Task: estimate the r²SCAN result for trigonal In$_2$Ga$_2$NSb$_3$ (space group P3m1).
Answer: lowest optical phonon frequency at Γ (imaginary shown as negative) 28.86 1/cm

Q: What does SevenNet-0 (machine-learned potential) give for orthorhombic LaReSi$_2$ (space group Cmcm) (with the lattice vectors of LaMnSi$_2$)?
A: The lowest optical phonon frequency at Γ (imaginary shown as negative) is 62.00 1/cm.

Task: estimate the GGA-PBEsol result for rhombohedral Na$_3$MoO$_3$F$_3$ (space group R3) (biaxial ε$_∥$ = -1.5%, (0001) plane).
Answer: lowest optical phonon frequency at Γ (imaginary shown as negative) 128.0 1/cm, mean clamped-ion dielectric constant 2.562, mean long-wavelength refractive index 1.601 and double refraction (n$_e$ − n$_o$) -0.094

Task: estimate the r²SCAN result for CaIn2O4 (space group Fd-3m) (on the lattice of CaY2O4).
Answer: lowest optical phonon frequency at Γ (imaginary shown as negative) 97.80 1/cm, mean clamped-ion dielectric constant 3.856, mean long-wavelength refractive index 1.964 and double refraction (n$_e$ − n$_o$) 0.000

Task: estimate the rev-vdW-DF2 result for trigonal K$_6$O$_2$S (space group P$\bar{3}$1m).
Answer: lowest optical phonon frequency at Γ (imaginary shown as negative) 31.95 1/cm

Q: What does HSE give for AlInGa2S4Se2 (space group P1) (+2.4% uniaxial strain along [010])?
A: The lowest optical phonon frequency at Γ (imaginary shown as negative) is 46.34 1/cm.

Task: estimate the PET-OMat-S (machine-learned potential) result for hexagonal Ti$_4$ZnAlN$_2$ (space group P$\bar{6}$m2).
Answer: lowest optical phonon frequency at Γ (imaginary shown as negative) 87.31 1/cm

Q: What does HSE give for tetragonal LaPdZnGe$_2$ (space group I$\bar{4}$m2) (biaxial ε$_∥$ = -1%, (110) plane)?
A: The lowest optical phonon frequency at Γ (imaginary shown as negative) is 44.47 1/cm.

Q: What does r²SCAN+D3(BJ) give for tetragonal Ta$_2$Se (space group P4/nmm) (under uniaxial strain of -0.8% in the [110] direction)?
A: The lowest optical phonon frequency at Γ (imaginary shown as negative) is 41.90 1/cm.

Task: estimate the SevenNet-0 (machine-learned potential) result for trigonal RbCdLaF$_6$ (space group P312).
Answer: lowest optical phonon frequency at Γ (imaginary shown as negative) 53.47 1/cm

Q: What does PET-OMat-S (machine-learned potential) give for tetragonal FeNi$_4$Ge$_3$ (space group P4/mmm)?
A: The lowest optical phonon frequency at Γ (imaginary shown as negative) is 36.18 1/cm.

Q: What does GGA-PBEsol give for tetragonal Hf$_4$SnPbAs$_6$ (space group I$\bar{4}$2m)?
A: The lowest optical phonon frequency at Γ (imaginary shown as negative) is 51.02 1/cm.

Task: estimate the HSE result for orthorhombic CdZn$_2$STe$_2$ (space group C222).
Answer: lowest optical phonon frequency at Γ (imaginary shown as negative) 27.67 1/cm

Q: What does PET-OMat-S+D3(BJ) (machine-learned potential) give for In2O3 (space group P31c)?
A: The lowest optical phonon frequency at Γ (imaginary shown as negative) is -49.12 1/cm.

Task: estimate the GGA-PBEsol result for rhombohedral HgPbF$_6$ (space group R$\bar{3}$).
Answer: lowest optical phonon frequency at Γ (imaginary shown as negative) 74.58 1/cm

Task: estimate the PET-OMat-S (machine-learned potential) result for hexagonal V$_4$ZnAlC$_2$ (space group P$\bar{6}$m2).
Answer: lowest optical phonon frequency at Γ (imaginary shown as negative) 94.25 1/cm